Calculated properties

a regular C-C bond near the SiO2/4H-SiC interface (polar faces, model 4) (1.1 Å into the 4H-SiC from interface 1, the Si face, (0001), of 4H-SiC against SiO2, total charge +1, reaction: among the atoms of C-H-C, a step that breaks C-H and forms C-C and O-H) was studied in r²SCAN (remark: one path at one site in one model; a more direct path may be much lower; not checked against measurements), where its forward barrier equals 1.41 eV.
Within HSE, an O vacancy near the interface of SiO2 on the polar faces of GaN (6.1 Å into the amorphous SiO2 from interface 1, the Ga face, (0001), of GaN against SiO2, total charge 0, reaction: Si-Si + H2 → Si-H + H-Si) (remark: one path at one site in one model; may include a change elsewhere in the stack; not checked against measurements) is found to have a forward barrier of 1.97 eV, a reverse barrier of 3.85 eV and a reaction energy (final less initial state) of -1.88 eV.
an O vacancy near the interface of SiO2 on Si(110) (5.0 Å into the amorphous SiO2 from interface 1, total charge 0, reaction: Si-Si + a free H atom → Si• + H-Si, or a bridge of H) was studied in HISS (remark: one path at one site in one model; not checked against measurements), where its forward barrier equals 1.45 eV, its reverse barrier equals 3.04 eV and its reaction energy (final less initial state) equals -1.59 eV.
Within HISS, oxygen vacancy near the interface of silicon (001) with Si4O5N2 (1.3 Å into the Si from interface 2, total charge +1, reaction: Si-H-Si → Si-Si + H on a nearby anion) (remark: one path at one site in one model; not checked against measurements) is found to have a forward barrier of 1.56 eV.
a Si dangling bond (backed by two Si and one Ge) near the interface of SiO2 on Si0.5Ge0.5(001) strained to Si (0.8 Å into the Si0.5Ge0.5 from interface 2, total charge 0, reaction: Si-H + NH3 → Si-NH2 + H2) was studied in RPBE (remark: one path at one site in one model; may include a change elsewhere in the stack; not checked against measurements), where its forward barrier equals 0.98 eV, its reverse barrier equals 1.01 eV and its reaction energy (final less initial state) equals -0.02 eV.
Within r2SCAN+rVV10, an As dangling bond (backed by one Al, one Ga and one In) near the interface of Al2O3 on As-terminated In0.5Ga0.5As(001) (1.1 Å into the In0.5Ga0.5As from interface 1, the upper As-terminated (001) face of In0.5Ga0.5As against Al2O3, total charge 0, reaction: among the atoms of As• + NH3, a step that breaks As-As and N-H and forms As-H and As-N) (remark: one path at one site in one model; a more direct path may be much lower; not checked against measurements) is found to have a forward barrier of 1.11 eV and a reverse barrier of 0.40 eV.
Within r²SCAN, a Si dangling bond (backed by three Si, a centre of the Pb family) near the interface of SiO2 on Si0.75Ge0.25(110) strained to Si (0.7 Å into the Si0.75Ge0.25 from interface 2, total charge 0, reaction: Si-H + HF → Si-F + H2) (remark: one path at one site in one model; an end point may not be fully relaxed; not checked against measurements) is found to have a forward barrier of 1.31 eV.
Within HISS, an O vacancy close to the interface of a HfO2/SiO2 gate stack on Si0.75Ge0.25(001) biaxially strained to match Si (0.3 Å into the Si0.75Ge0.25 from interface 1, the upper (001) face of Si0.75Ge0.25 against SiO2, total charge 0, reaction: Si-Si + H2S → Si-SH + H-Si) (remark: one path at one site in one model; an end point may not be fully relaxed; more than one step, with one saddle converged; not checked against measurements) is found to have a forward barrier of 2.18 eV.
Within r²SCAN, Ge dangling-bond defect of the Ge_2O≡Ge type near the interface of Al2O3 on Ge(001) (0.9 Å into the Ge from interface 1, the upper (001) face of Ge against Al2O3, total charge 0, reaction: Ge-H → bare Ge + H in a nearby bond) (remark: one path at one site in one model; the bonds that change differ from those named; not checked against measurements) is found to have a forward barrier of 1.99 eV, a reverse barrier of 1.43 eV and a reaction energy (final less initial state) of 0.56 eV.
a regular Si-O bond near the interface of amorphous Hf0.5Zr0.5O2 on amorphous SiO2 (1.5 Å into the amorphous SiO2 from interface 1, total charge 0, reaction: Si-O + H2 → Si-H + H-O) was studied in r2SCAN+rVV10 (remark: one path at one site in one model; not checked against measurements), where its forward barrier equals 0.75 eV, its reverse barrier equals 0.83 eV and its reaction energy (final less initial state) equals -0.08 eV.
Si dangling-bond defect of the Si_2O≡Si type near the interface of HfSiO4 on Si(001) (0.6 Å into the Si from interface 2, the lower (001) face of Si against HfSiO4, total charge 0, reaction: Si-H → H in one of that atom's back bonds) was studied in RPBE (remark: one path at one site in one model; the same calculation in HSE06 missed its lab check), where its forward barrier equals 1.92 eV, its reverse barrier equals 0.03 eV and its reaction energy (final less initial state) equals 1.89 eV.